First-principles data

rhombohedral zinc hafnium oxide ZnHfO$_{3}$ in R3c, No. 161 by SevenNet-0 (machine-learned potential) -> elastic stiffness c44 70.19 GPa, Poisson's ratio (Voigt–Reuss–Hill average) 0.326, longitudinal wave speed c$_{L}$ in a polycrystal 5.821 km/s, polycrystalline transverse sound velocity 2.959 km/s, Debye temperature derived from elastic moduli 433.3 K
tetragonal intermetallic LuHfIn in P4/nmm, No. 129 by MACE-MPA-0 (machine-learned potential) -> elastic stiffness c44 20.70 GPa, Poisson's ratio (Voigt–Reuss–Hill average) 0.327, longitudinal wave speed c$_{L}$ in a polycrystal 3.485 km/s, polycrystalline transverse sound velocity 1.767 km/s, Debye temperature derived from elastic moduli 201.5 K
trigonal Ba$_{2}$CoZnO$_{2}$S$_{2}$ in P3m1, No. 156 by CHGNet 0.3.0 (machine-learned potential) -> elastic stiffness c44 9.52 GPa, Poisson's ratio (Voigt–Reuss–Hill average) 0.418, longitudinal wave speed c$_{L}$ in a polycrystal 3.590 km/s, polycrystalline transverse sound velocity 1.344 km/s, Debye temperature derived from elastic moduli 162.5 K
tetragonal cobalt indium sulfide CoIn$_{2}$S$_{4}$ in I-4, No. 82 by MACE-MPA-0 (machine-learned potential) -> elastic stiffness c44 24.52 GPa, Poisson's ratio (Voigt–Reuss–Hill average) 0.245, longitudinal wave speed c$_{L}$ in a polycrystal 3.466 km/s, polycrystalline transverse sound velocity 2.015 km/s, Debye temperature derived from elastic moduli 228.9 K